{"formula": "In2Ga3P5", "sg": "R3m", "case": "(11-20) surface, 7.9 Å film", "xc": "PET-OMAD-S+D3(BJ) (machine-learned potential)", "surface energy [J/m²]": 1.01}
{"formula": "hcp hafnium metal (10-10) surface", "sg": "P63/mmc", "case": "11.0 Å thin film", "xc": "PBE", "remark": "doubtful: it includes the strain energy of another functional's geometry", "surface energy [J/m²]": 1.88}